| Crystal | Space group | System | Method | Magnetic moment [μB per atom] |
|---|---|---|---|---|
| IrCo6Ni5 | Cmmm | +4.5% uniaxial strain along [001], other dimensions held | PBEsol | 1.17 |